Simulation summary

| compound | theory | remark | log10(kf/s⁻¹) at 200 °C | log10(kf/s⁻¹) at 300 °C | log10(kf/s⁻¹) at 400 °C |
|---|---|---|---|---|---|
| the reaction AlH2(Cp)* → AlH2* + (Cp)* on Al-terminated NiAl(100) | harmonic transition-state theory on r²SCAN+rVV10//rev-vdW-DF2 | the same calculation in rev-vdW-DF2 missed its lab check on barriers; an adsorbate's ring lies on the surface, and has nearly left its metal; the barrier may be far too high, as the top wasn't joined to the reactant; no saddle, as the path falls straight to the products | 8.7 | 9.6 | 10.3 |